DFT results

We ran HSE06@PBE on the (110) surface of K2Se3 in Cmc21 (12.0 Å film) and found that its ionization potential is 4.8 eV. We ran r²SCAN on the (11-20) surface of AlAsGaSb in #160 (thickness t = 6.3 Å) and found that its ionization potential is 5.1 eV. When a free-standing 2D crystal of GaInSeTe in #156 (thickness 1 layer) is calculated with DFT-LDA (remark: doubtful), the ionization potential is 5.6 eV. We ran HSE06@PBE on a sheet of PbBr2 in Pnma (2 layers) and found that its ionization potential is 7.5 eV.